Simulation summary

Compound	Symmetry	Method	Result
SiO2	P61, hexagonal	DFT-PBE	net moment 0.00 μB per atom
Y4MgS7	Cm	DFT-r2SCAN	density 3.79 g/cm³; energy above competing phases 25 meV/atom
Pb3TiO6	R3, rhombohedral	DFT-HSE06	energy of formation -1.58 eV per atom
SrRu2GeSi	Fdd2	DFT-r2SCAN	density 6.51 g/cm³; cohesive energy 5.24 eV/atom; states at Fermi level 0.22 per eV per atom